DFT results

(1̄11) surface of β-ZrF₄, ligand transfer F* + HCOOH → HCOO* + HF, which hands HCOO to a top Zr atom (originally bonded to 6 F), 1.80 nm² supercell by RPBE//r²SCAN+rVV10 (remark: not checked against measurements; the product has a lower form) → ΔE_rxn (separated reactants → separated products) 0.71 eV, desorption energy (E_des) of the gas-phase product -0.19 eV